r²SCAN run on BaMg₃SiN₄ in I4₁/a, no. 88 finished: ⟨q_Bader⟩(Ba) = 1.37 e, ⟨q_Bader⟩(Mg) = 1.68 e, ⟨q_Bader⟩(Si) = 3.09 e, ⟨q_Bader⟩(N) = -2.38 e
r²SCAN+rVV10 run on TaSeAt in F4̄3m, no. 216 finished: distance between the nearest tantalum and selenium atoms = 2.54 Å, distance between the nearest tantalum and astatine atoms = 3.09 Å